Simulation summary

LAK ΔSCF on r2SCAN geometries gives an O atom (neighbours Ga at 1.83 Å (which has 4 O), Ga at 1.89 Å (4 O), In at 2.20 Å (6 O)) in amorphous InGaZnO4 of low density (5.53 g/cm³) (defect-free, quenched sample 5) (remark: not checked against measurements; a learned potential made the glass) an O 1s XPS binding energy shift vs. the mean over O atoms in the defect-free film of 0.10 eV.